First-principles data

FeSi-type CoSi, Ta at infinite dilution by r2SCAN meta-GGA -> solution energy of Ta on the Si site 0.55 eV, Si-site substitutional solution enthalpy of Ta at solute saturation 1.72 eV, volume change per Ta atom substituting for Si 8.4 Å3, Ta_Si–vacancy binding energy 0.25 eV